HSE gives FrTiI3 (C2/m) a computed least direct gap of 2.40 eV and a computed band gap with spin-orbit coupling of 2.33 eV.
HSE gives BaSn₂O₃ (Pnna) a computed least direct gap of 1.86 eV, a computed band gap with spin-orbit coupling of 1.47 eV and a computed least direct gap with spin-orbit coupling of 1.86 eV.
HSE gives Ca₂PbFeCl₈ (P2/m) a computed least direct gap of 3.90 eV and a computed band gap with spin-orbit coupling of 3.87 eV.
HSE gives V2O3(OH) (Pm) a computed least direct gap of 1.82 eV.